compound & symmetry & case & method & remark & result \\
\hline
non-crystalline HfO$_2$ carrying 6.7 OH per nm² of surface & - & Si atom (in C3H7Cl2Si; bonded to C and 2 Cl, and to O of the surface) of reacted Si(nPr)Cl3 (split into C3H7Cl2Si (on O) and Cl (on Hf)), adsorbed at an areal density of 0.84/nm² & r2SCAN+rVV10 & one small patch, and a learned potential made the glass; other products may be lower & Si-C bond distance 1.84 Å; min. Si-Cl bond distance 2.08 Å; longest Si–Cl bond length 2.10 Å; Si–O(surf) bond length 1.61 Å; z − z(top heavy atom of the adsorbate-free surface) 1.6 Å \\
monoclinic As2Se3 & P21/c & N on Se's site, on the 4e site with 2 As neighbours at a mean 2.41 Å & DFT-HSE06 & not checked against measurements & highest stable charge state 1 e; lowest stable charge state q -1 e \\
diamond cubic Si & - & pair made of a carbon interstitial and a carbon interstitial, charge -1, spin 1/2, about Cs symmetry, nucleus: Si with 4 Si at 2.32 to 2.36 Å, 5.12 Å from the atom with the most spin, mean of 2 alike & DD-PBE0 on HSE06 geometries & the isotropic part lacks core polarization & isotropic hyperfine interaction with the ²⁹Si nucleus -18.0 MHz; axial component b of the ²⁹Si hyperfine tensor (A∥ = a + 2b) -1.81 MHz \\
MgO & Fm-3m & Ge on Mg's site, neutral, 1e20 defects/cm³ & r2SCAN + T-matrix and Boltzmann transport & this method missed its lab check & reduction in lattice thermal conductivity at 300 K 24 %; thermal resistivity increment ΔW (300 K) 5.8 m K/kW \\
Pt vacancy (V_Pt) in an unsupported 1T-PtS$_2$ monolayer & - & - & DFT-HSE06 & the defect holds the carrier little better than the perfect sheet does; an unsure charge correction; such values missed their lab check & (-/2-) level relative to the valence band maximum 2.96 eV; (-/2-) level's depth below the conduction band minimum -0.27 eV; ε(-1/-2) − E$_{vac}$ -4.05 eV \\
TaC & Fm-3m & randomly placed Al atoms on Ta sites, 5.8 per 100 lattice sites, or 12% of the Ta sites, atoms at rest, averaged over directions & r2SCAN + Kubo-Greenwood on PBEsol geometries & not checked against measurements & residual (zero-temperature) resistivity 25.9 micro-ohm cm; residual resistivity per unit defect concentration 4.5 μΩ cm per % of sites \\
reaction W(CO)$_3$(g) + e⁻ → W(CO)$_2$(g) + CO⁺(g) + 2e⁻ & - & - & r2SCAN-D4//ωB97X-D3(BJ) & not checked against measurements & thermochemical threshold at 0 K 16.89 eV \\
gas-phase SiH$_4$ oxidative addition at (acac)Rh(COD) forming (acac)RhH(SiH$_3$)(COD) & - & acac: acetylacetonate, cod: 1,5-cyclooctadiene & ωB97M-V//ωB97X-D3(BJ) & this method missed its lab check on activation energies & enthalpy of activation at 298 K (singlet pathway, from separated reactants) 29.8 kJ mol⁻¹ \\
bilayer α-In$_2$Se$_3$ with AbBcA BaCcB stacking (tetrahedral sides facing away from each other) & - & -2% in-plane biaxial strain, sites labeled bottom to top, uppercase for anions and lowercase for cations & optB86b-vdW & not checked against measurements; a layer's own planes slip at some shifts, so it may keep its form only by symmetry & vacuum-aligned VBM (upper-side vacuum) -5.047 eV; CBM energy referenced to the top-surface vacuum level -4.491 eV \\
Ru(0001) (clean surface) & - & reaction HfCp(NMe2)3 → C11H22HfN3* + H* (by C-H scission; HfCp(NMe2)3 = (cyclopentadienyl)tris(dimethylamido)hafnium) at a full inhibitor layer of ethanethiol (bound by EtSH → C2H5S* + ½ H2; 6.3 per nm²), lateral cell area: 1.57 nm² & optB88-vdW//r2SCAN+rVV10 & not checked against measurements; a product has no bond to the surface, and might desorb & final-state energy with products adsorbed, relative to reactants at infinite separation 0.62 eV \\
Ruddlesden-Popper Sr5Ti4O13 & - & (001) film at -1% biaxial strain, space group Ccce, the ideal Ruddlesden-Popper cell's axes a ≤ b & r2SCAN+rVV10 & this method missed its lab check; r2SCAN+rVV10 missed a lab check of how strain shifts anatase's soft mode & soft-mode frequency along the a axis 106 cm^-1; b-axis soft-mode frequency 106 cm^-1; frequency of the soft mode polarized along c 183 cm^-1; relative contribution of the soft mode to the lattice dielectric constant along a 0.11; relative contribution of the soft mode to the lattice dielectric constant along b 0.11; soft-mode dielectric strength normalised to the sum over all polar phonons (E ∥ c) 0.32 \\
boron-doped AlN, hexagonal BN-like polymorph with planarity enforced, 8.33% cation-site doping & - & film constrained in plane to the (0001) net of the wurtzite phase, equibiaxial strain 0%, alloy modeled by one Al$_{44}$B$_4$N$_{48}$ SQS & r2SCAN+rVV10 & - & effective coordination number of aluminum 3.5; average bond length of Al 1.821 Å; effective coordination number of boron 3.0; average bond length of B 1.488 Å; effective coordination number of nitrogen 3.0; average bond length of N 1.750 Å \\
monoclinic ZrO$_2$ & - & pair made of chlorine incorporated on the oxygen sublattice and a hydrogen interstitial, charge +2, on the O site with 3 Zr at 2.05 to 2.16 Å, atom: Cl with 5 Zr at 2.44 to 3.29 Å and 9 O at 2.64 to 3.08 Å, part of the defect & r2SCAN ΔSCF & such values missed their lab check, which had only other elements & Cl 2p core-level binding energy shift relative to substitutional Cl on the O site in charge state +1 0.26 eV; Cl 2p initial-state CLS vs. Cl_O (q = +1) 0.26 eV; final-state component of the Cl 2p CLS (vs. Cl_O with q = +1) 0.00 eV \\
interstitial H at the coincidence interface of Pnma NiSi(010) with Ta-terminated WC-type TaN(0001) & - & most stable interstitial site, one solute atom per 1.42 nm², matched at 5:19 surface cells, rotated by 7.4°, TaN strained by 3.5% and -3% & DFT-r2SCAN & not checked against measurements; an idealized interface, with no sites tried inside the TaN & E$_{seg}$ relative to a bulk NiSi interstitial site (negative = bound) -1.28 eV \\
initially bare Si0.5Ge0.5(100), with buckled dimers (p(2×2)), after adsorbing 8.2 F per nm² & - & removal of one surface atom as SiF4(g), lateral cell area of 1.23 nm² & RPBE//r2SCAN+rVV10 & not checked against measurements; a rebuilt layer, which a real surface needn't reach; an upper bound; one random arrangement of the alloy & E$_{rem}$, lowest value among the sites found, any ligands sourced from the surface 1.07 eV \\
initially unpassivated platinum (111) surface with hydrogen adsorbed to an areal density of 11.2 atoms/nm² & - & reaction 1/2 H2(g) → H(surface), lateral cell area of 0.80 nm² & rev-vdW-DF2//r2SCAN+rVV10 & r2SCAN+rVV10 missed its lab check; r2SCAN+rVV10's magnetism here may be an artefact & mean reaction energy between zero coverage and this coverage -0.40 eV; mean reaction energy between 7.5 nm⁻² and this coverage -0.32 eV \\
RuAl & Pm-3m & free-standing 0.75 nm thick (100) film, 5 atomic layers, both faces Al-terminated, with 5.6 Cl atoms/nm² adsorbed in an ordered layer on the top face, 300 K, current along [011] & PBEsol on rescaled r2SCAN geometries & not checked against measurements & ballistic Landauer conductance per unit width at μ − E$_F$ = -0.2 eV 8.15 G₀/nm; ballistic Landauer conductance per unit width at μ − E$_F$ = -0.1 eV 7.29 G₀/nm; ballistic Landauer conductance per unit width at μ − E$_F$ = +0.1 eV 5.12 G₀/nm; ballistic Landauer conductance per unit width at μ − E$_F$ = +0.2 eV 5.29 G₀/nm \\
the third intermediate in the aqueous cleavage of the Si-N bond of SiF3-N(SiH3)2 (a cluster model of silicon nitride) by HF2⁻ with NH4⁺ & - & 3 further explicit waters, etchant at 1 mol/L, its parts already together, associative path; at this point: adduct & ωB97M-V/SMD//B3LYP-D4 & - & Si-N Wiberg bond order (bond to the leaving group) 0.41; IAO atomic charge at the Si centre 1.98 e; IAO-derived partial atomic charge on the N being displaced -1.10 e \\
gaseous RuMe & - & name: methylruthenium & ωB97M-V//ωB97X-D3(BJ) & spin-contaminated & anion energy change on optimisation from the neutral molecule's geometry 0.00 eV \\
adsorbate-free (111) surface of CoSi$_2$ with Si/Co/Si as its top three atomic layers & - & surface Co atom (bonded to H and 7 Si; 0.6 Å below the adsorbate-free surface's top heavy atom) beside reacted SiH3(NiPr2) (split into C6H16NSi (on Co and Si) and H (on Co and Si)), adsorbed at an areal density of 0.91/nm² & PBEsol ΔSCF on r2SCAN+rVV10 geometries & its lab check passed, but had no case like this; other products may be lower & Co 2p3/2 chemical shift referenced to the substrate's own Co 2p3/2 line -0.07 eV \\
amorphous Si3N4 with 4.3 NH2 and 4.3 NH per nm² & - & reaction N-H* + Ta(NtBu)(NMe2)3 → N-Ta(NtBu)(NMe2)2* + HNMe2 (Ta(NtBu)(NMe2)3 = (tert-butylimido)tris(dimethylamido)tantalum), 1.16 nm² cell & r2SCAN+rVV10 & crowded by its periodic images; one patch of a glass that a learned potential made; the slab has a lower form & q$_B$(reacting H, TS) from Bader charge analysis 0.47 e; q$_B$(reacting Ta, TS) from Bader charge analysis 2.54 e \\
amorphous Al2O3 with 7.2 OH per nm² & - & reaction O-H* + MoCl5 → O-MoCl4* + HCl at a full inhibitor layer of acetylacetone (enol) (bound by Hacac + OH* → C5H7O2* + H2O; 3.6 per nm²), less one molecule per cell,, 1.11 nm² cell, gas at 10 Pa & transition-state theory on optB88-vdW//r2SCAN+rVV10 & not checked against measurements; a product has no bond to the surface, and might desorb; a surface atom is drawn up, over an unknown barrier; from a constrained structure, not a true saddle; one patch of a glass that a learned potential made; the slab has a lower form; the top may be a constrained point on the way into the layer; with estimated vibrations & base-10 logarithm of the per-site net rate in s⁻¹ at 250 °C, assuming no competing reactions 1.0; base-10 logarithm of the per-site net rate in s⁻¹ at 400 °C, assuming no competing reactions 0.2; base-10 logarithm of the per-site net rate in s⁻¹ at 550 °C, assuming no competing reactions -0.2 \\
aqueous cleavage of the Si-O bond of Si(OH)3-OCH3 (a cluster model of deposited SiO2) by HF with H3O⁺ & - & 3 more waters included explicitly, 1 mol dm⁻³ etchant with its components already associated, proceeds associatively & ωB97M-V/SMD//B3LYP-D4 & this method missed its lab check & G(reactant complex) − G(separated reactants) at 25 °C 23.5 kJ mol⁻¹; ΔG‡(TS1) relative to separated reactants (Si–F formation + 3 H transfers, 25 °C) 55.9 kJ mol⁻¹; Gibbs free energy of the intermediate (adduct) relative to the separated reactants at 25 °C 8.5 kJ mol⁻¹; Gibbs energy at 25 °C of the second transition state, where the silicon–oxygen bond breaks, referenced to infinitely separated reactants 14.3 kJ mol⁻¹; ΔG of the product complex vs. separated reactants (25 °C) -14.2 kJ mol⁻¹ \\
180° wall between polar domains on the (21$\bar{3}$0) plane of wurtzite GaN & - & kinked IDB*, kink spacing 2½ cells, migrating by kink motion & LDA on r2SCAN+rVV10 geometries & not checked against measurements & wall energy 397 mJ/m²; ΔE‡ for a one-step displacement of the whole domain wall, per wall area 213.6 mJ/m² \\